r²SCAN+D3(BJ) predicts that V2CdCl6 in C2/m, No. 12 (remark: not the ground state) has a bulk modulus B of 25 GPa.
DFT (PBEsol) gives Ir3Ga2Al in P4/mmm, No. 123 (remark: doubtful: the average over energy may be far from the value at the Fermi level itself, and can even change the other way) a D(E) averaged from about 0.2 eV below to about 0.2 eV above EF of 0.379 states/eV per atom.